Calculated properties

We ran HSE06 on r2SCAN geometries on an O atom (bonded to 1 Ga and 2 Zn; to 1 In, 1 Ga and 2 Zn without the defect; 2.41 Å from the defect) at interstitial H (charge -1; as a hydroxyl; nearest metals Ga at 2.4 Å, Zn at 2.5 Å, Ga at 3.1 Å, Ga at 3.6 Å and Zn at 3.6 Å) in low-density non-crystalline InGaZnO4 (mass density 5.24 g/cm³) (remark: such values missed their lab check; a learned potential made the glass; it may ionize in a larger cell; metals trap two of the electrons, and in HSE06 such forms are almost never as stable as charge +1; includes a lasting rearrangement of the glass; the sign means little, as η is near 1) and found that its electric quadrupole coupling constant C_Q of the O-17 nucleus is -5.12 MHz.